With r2SCAN, without spin-orbit coupling, over all directions, we obtain for chalcopyrite CdSnP2 (space group I-42d) a mean electron effective mass of 0.08 electron masses. Measurements on CdSnP2 (I-42d) find an electron mass of 0.035 m_e (density-of-states).

Calculations on BaSiP2 (space group C2/c) with r2SCAN, without spin-orbit coupling, over all directions yield a mean electron effective mass of 0.41 electron masses.